Computed values

We ran r2SCAN+rVV10 on MgMn2Rh2P4 [P21/m] and found that its largest site-resolved magnetic moment is 3.56 Bohr magnetons, its saturation magnetic polarisation Js is 0.00 T, its absolute DOS spin polarization at EF is 0.00 % and its ferromagnetic stabilization energy relative to the lowest competing magnetic order is -80 meV per magnetic atom.
We ran DFT (r2SCAN) on triclinic BaZrNbSe5 [P-1] (remark: the magnetic order is undecided) and found that its largest site-resolved magnetic moment is 0.07 Bohr magnetons, its saturation magnetic polarisation Js is 0.00 T, its absolute DOS spin polarization at EF is 44 % and its ferromagnetic stabilization energy relative to the lowest competing magnetic order is 1 meV per magnetic atom.
When Pr2NiO4 [P42/ncm] is calculated with r2SCAN+U (remark: 4f moments left out), the largest site-resolved magnetic moment is 1.61 Bohr magnetons, the saturation magnetic polarisation Js is 0.00 T and the ferromagnetic stabilization energy relative to the lowest competing magnetic order is -121 meV per magnetic atom.
When WO2 [P42/mnm] is calculated with r2SCAN+U, the largest site-resolved magnetic moment is 1.01 Bohr magnetons, the saturation magnetic polarisation Js is 0.67 T, the absolute DOS spin polarization at EF is 100 % and the ferromagnetic stabilization energy relative to the lowest competing magnetic order is 19.4 meV per magnetic atom.
When orthorhombic InVO3 [I2_12_12_1] is calculated with r2SCAN+U (remark: the magnetic order is undecided), the largest site-resolved magnetic moment is 1.56 Bohr magnetons, the saturation magnetic polarisation Js is 0.40 T and the ferromagnetic stabilization energy relative to the lowest competing magnetic order is -1 meV per magnetic atom.
When orthorhombic YFeScCrN4 [Cmmm] is calculated with DFT (r2SCAN), the largest site-resolved magnetic moment is 2.87 Bohr magnetons, the saturation magnetic polarisation Js is 0.00 T, the absolute DOS spin polarization at EF is 0.00 % and the ferromagnetic stabilization energy relative to the lowest competing magnetic order is -96 meV per magnetic atom.
We ran DFT (r2SCAN) on monoclinic Li2SrCr2Se5 [P2/c] (remark: the magnetic order is undecided) and found that its largest site-resolved magnetic moment is 3.00 Bohr magnetons, its saturation magnetic polarisation Js is 0.33 T and its ferromagnetic stabilization energy relative to the lowest competing magnetic order is 0.0 meV per magnetic atom.
We ran DFT (r2SCAN) on monoclinic Nb5Fe4Pd [C2/m] and found that its largest site-resolved magnetic moment is 2.78 Bohr magnetons, its saturation magnetic polarisation Js is 0.49 T, its absolute DOS spin polarization at EF is 3 % and its ferromagnetic stabilization energy relative to the lowest competing magnetic order is -7 meV per magnetic atom.
When tetragonal Cu2FeAlS4 [I-42m] is calculated with DFT (r2SCAN), the largest site-resolved magnetic moment is 3.52 Bohr magnetons, the saturation magnetic polarisation Js is 0.00 T and the ferromagnetic stabilization energy relative to the lowest competing magnetic order is -55 meV per magnetic atom.
We ran DFT (r2SCAN) on orthorhombic CoPd9Tl2As2 [Cmm2] and found that its largest site-resolved magnetic moment is 1.59 Bohr magnetons, its saturation magnetic polarisation Js is 0.00 T, its absolute DOS spin polarization at EF is 0.00 % and its ferromagnetic stabilization energy relative to the lowest competing magnetic order is -5 meV per magnetic atom.
We ran DFT (r2SCAN) on cubic Ca3Fe4Sn13 [Pm-3n] (remark: the magnetic order is undecided) and found that its largest site-resolved magnetic moment is 2.41 Bohr magnetons, its saturation magnetic polarisation Js is 0.05 T, its absolute DOS spin polarization at EF is 2 % and its ferromagnetic stabilization energy relative to the lowest competing magnetic order is -15 meV per magnetic atom.
When MgNb3Mn3Be5 [P3m1] is calculated with DFT (r2SCAN) (remark: the magnetic order is undecided), the largest site-resolved magnetic moment is 2.12 Bohr magnetons, the saturation magnetic polarisation Js is 0.10 T, the absolute DOS spin polarization at EF is 7 % and the ferromagnetic stabilization energy relative to the lowest competing magnetic order is -54 meV per magnetic atom.